{"formula": "bixbyite In₂O₃", "sg": "Ia3̄, #206", "case": "complex formed by nitrogen substituting for oxygen and aluminum substituting for indium, charge +2, spin 1/2, on the In site with 6 O at a mean 2.19 Å, about C1 symmetry, nucleus: In with 5 O at 2.16 to 2.19 Å and 1 N at 2.53 Å, 2.53 Å from the atom with the most spin", "xc": "r2SCAN on HSE06 geometries", "remark": "the isotropic part lacks core polarization", "indium-115 isotropic HFC constant [MHz]": -98.6, "anisotropic ¹¹⁵In hyperfine interaction constant b (A∥ = a + 2b) [MHz]": -2.29}
{"formula": "InP", "case": "complex formed by an indium vacancy and nitrogen substituting for phosphorus, charge -2, spin 1/2, about Cs symmetry, nucleus: In with 4 P at 2.53 to 2.60 Å, 6.37 Å from the atom with the most spin, mean of 2 alike", "xc": "r2SCAN on HSE06 geometries", "remark": "the isotropic part lacks core polarization; in a test radical the isotropic part was over 25% off the all-electron value", "indium-115 isotropic HFC constant [MHz]": 40.1, "anisotropic ¹¹⁵In hyperfine interaction constant b (A∥ = a + 2b) [MHz]": 4.40}